Simulation summary

According to LC-ωPBE, RbK₂ReO₄ [I4̄] (+1.6% (001) biaxial strain) has a mean atomic volume of 19.8 Å^3/atom.